DFT results

amorphous indium-zinc oxide (5:1 In:Zn), O atom (bonded to 4 In at 2.09 to 2.34 Å), quenched sample no. 3, free of defects / HSE06 on r2SCAN geometries (remark: such values missed their lab check; a learned potential made the glass) / ¹⁷O QCC (C_Q): 2.67 MHz
amorphous indium-gallium oxide (1:2 In:Ga), O atom (bonded to 1 In and 2 Ga; 3.87 Å from the defect) at interstitial H (charge -1; as a hydroxyl; nearest metals Ga at 2.3 Å, Ga at 2.4 Å, Ga at 2.6 Å, Ga at 3.0 Å and In at 3.3 Å) / LAK on r2SCAN geometries (remark: such values missed their lab check; a learned potential made the glass; metals trap two of the electrons, and in HSE06 such forms are almost never as stable as charge +1) / ¹⁷O QCC (C_Q): 4.16 MHz
a-In–Ga–Zn–O with cation ratio In:Ga:Zn = 1:3:2, O atom (bonded to 1 In, 2 Ga and 1 Zn; 2.69 Å from the defect) at an O vacancy holding two H (charge +2; as one H on metal and a hydroxyl; the missing O was bonded to 1 Ga and 3 Zn; nearest metals Zn at 1.8 Å, Zn at 1.9 Å, Ga at 2.2 Å, Zn at 2.9 Å and Ga at 3.3 Å) / DFT (r2SCAN) (remark: such values missed their lab check; a learned potential made the glass; the sign means little, as η is near 1) / ¹⁷O QCC (C_Q): -2.54 MHz / electric field gradient asymmetry parameter: 0.99
amorphous Ga-Zn oxide (Ga:Zn = 5:1), O atom (bonded to 2 Ga and 1 Zn; 3.67 Å from the defect) at an O vacancy (charge +2; the missing O was bonded to 4 Ga; nearest metals Ga at 2.0 Å, Ga at 2.1 Å, Ga at 2.3 Å, Ga at 2.4 Å and Ga at 3.6 Å) / DFT (r2SCAN) (remark: such values missed their lab check; a learned potential made the glass) / ¹⁷O QCC (C_Q): 5.58 MHz / electric field gradient asymmetry parameter: 0.71